First-principles data

compound & symmetry & system & experimental value & theory & remark & result \\
\hline
wurtzite MgTe & - & (11-20) surface plane, thickness t = 20.5 Å & - & PW91 & - & ionization energy 5.9 eV \\
MoOS & No. 216 & - & - & HSE & doubtful: the cells may differ in a second way, such as a distortion that only some of them made, so their differences needn't come from the stated change & net magnetic moment 0.7 μB/atom \\
cubic Laves phase NaPt2 & - & - & - & r²SCAN & doubtful & density of states within about 0.4 eV of the Fermi level 0.363 states/eV per atom \\
Hg3S2Se & No. 8 & - & - & GGA-PBEsol & - & volume 26 Å³/atom \\
CdCl2-type CoCl2 & R-3m & sheet, 4 layers & - & rev-vdW-DF2 & - & largest spin moment on one atom 2.481 μB \\
MgO4Zn3 & No. 38 & (010) surface plane, thickness t = 7.8 Å & - & GGA-PBEsol & - & ionization energy 5.9 eV \\
Cd2SeTe & No. 115 & neutral tellurium vacancy, 32 atoms per supercell, pure elements as reference & - & DFT-LDA & doubtful: it includes the strain energy of another functional's geometry & formation energy 2.8 eV \\
Ge5N8Si & No. 6 & neutral nitrogen vacancy (site 4 of 8), 28-site supercell & - & GGA-PBEsol & - & mean outward shift of the defect site's first shell of neighbours -0.105 Å; largest shift of a host atom 0.135 Å \\
HfO2 & - & slab cut parallel to the (010) plane, roughly 8 Å in thickness, outermost Hf sites occupied by W & - & r²SCAN & - & calculated smallest direct gap 2.035 eV \\
MoSeTe & No. 160 & - & - & DFT-LDA & - & hole mass (harmonic mean over directions) 1.074 m_e; shear modulus (Hill average) 32.61 GPa; Young's modulus (Hill average) 80.26 GPa; elastic constant C11 162.9 GPa; elastic constant C12 42.12 GPa \\
TaW2MoSe8 & Pmm2 & neutral Se vacancy (site 3 of 4), 24-atom cell & - & r2SCAN+rVV10 & - & density of states within about 0.4 eV of the Fermi level 0.153 states/eV per atom \\
8H-ZnS & P63mc & - & a = 3.82, c = 24.96 Å (8H) & GGA-PBEsol & - & lattice constant a 3.788 Å; lattice constant c 24.77 Å \\